DFT results

HfNiSi4 (space group No. 166); r2SCAN (remark: doubtful: the average over energy may be far from the value at the Fermi level itself, and can even change the other way); density of states within about 0.2 eV of the Fermi level 0.315 states/eV per atom
IrAg2CuAl4 (space group No. 156), +1.6% uniaxial strain along [11-20]; PBEsol; density of states within about 0.2 eV of the Fermi level 0.237 states/eV per atom; energy relative to the unstrained cell 1.743 meV/atom; uniaxial stress, positive in tension 2.224 GPa
Ni6SiAs (space group No. 123); TM (remark: doubtful: the average over energy may be far from the value at the Fermi level itself, and can even change the other way); density of states within about 0.2 eV of the Fermi level 0.597 states/eV per atom
Cr2Ta2C3 (space group No. 12), +1% biaxial strain in the (010) plane; HSE06; density of states within about 0.2 eV of the Fermi level 0.268 states/eV per atom; energy relative to the unstrained cell 3.991 meV/atom; mean in-plane stress, positive in tension 5.841 GPa
Sr3AlIn2 (space group No. 123); SG4 (remark: doubtful); density of states within about 0.2 eV of the Fermi level 0.577 states/eV per atom
Sn2Ge3C (space group No. 44); LDA; density of states within about 0.2 eV of the Fermi level 0.092 states/eV per atom
ZrVSe4 (space group C2/m); optB86b-vdW; density of states within about 0.2 eV of the Fermi level 0.600 states/eV per atom; spin polarisation near the Fermi level 77.89 %; largest spin moment on one atom 1.181 μB
Pd2Au (space group No. 139); MS1; density of states within about 0.2 eV of the Fermi level 1.242 states/eV per atom; mean Fermi velocity 3.259 10⁵ m/s